compound & space group & functional & remark & result \\
\hline
K2TcI6 & I4/m & r2SCAN+rVV10 & - & largest site-resolved magnetic moment 2.36 μ_B; magnetic polarization J 0.00 T; E(lowest non-FM order) − E(FM) -9.5 meV per magnetic atom \\
cubic Ce$_{3}$SiCl$_{3}$ & Pm-3m & r²SCAN & - & largest site-resolved magnetic moment 1.09 μ_B; magnetic polarization J 0.07 T; magnitude of the spin polarisation P at the Fermi energy 14 % \\
orthorhombic MnOCl & Pmmn & r2SCAN+rVV10 & the magnetic order is undecided & largest site-resolved magnetic moment 3.36 μ_B; magnetic polarization J 0.97 T; magnitude of the spin polarisation P at the Fermi energy 100 %; E(lowest non-FM order) − E(FM) 4 meV per magnetic atom \\
cementite-type Co$_{3}$C & - & r²SCAN & - & largest site-resolved magnetic moment 1.38 μ_B; magnetic polarization J 1.27 T; magnitude of the spin polarisation P at the Fermi energy 60 % \\